Simulation summary

- C dangling bond (backed by three Si, a C adatom over a second-layer C) with added NH2 near the interface of SiO2 on the polar faces of 4H-SiC, d = 0.4 Å into a-SiO$_{2}$ from interface 1, 4H-SiC(0001) Si face / a-SiO$_{2}$: HISS (remark: one site in one model; the site was built around H, so may be tight; a lower structure may be missing; its depth differs with its charge; not checked against measurements) NH$_{2}$ binding energy (positive = bound) vs. the free radical, charge state 0 before and after 3.72 eV, binding energy (positive if bound) relative to a free NH2 radical (Fermi level at the CBM of 4H-SiC) 3.72 eV